DFT results

Compound & System & Theory & Remark & Isotropic ¹³C hyperfine coupling a [MHz] & Axial ¹³C hyperfine coupling b (A∥ = a + 2b) [MHz] \\
\hline
4H-silicon carbide & Fe replacing Si (FeSi), 4H polytype, charge -1, spin 5/2, on the hexagonal site of Si, about C3v symmetry, nucleus: C with 4 Si at 1.88 to 1.89 Å, 4.76 Å from the atom with the most spin, mean of 3 alike & r²SCAN on HSE06 geometries & in a test radical the isotropic part was over 25% off the all-electron value & 2.46 & 0.48 \\